AgInPBr in P2/m, at a pressure of 6 GPa by PET-OMAD-S (machine-learned potential) -> volume 20.0 Å³ per atom
V2MoRu in Fm-3m, at a pressure of 4.5 GPa by PBEsol -> volume 13.3 Å³ per atom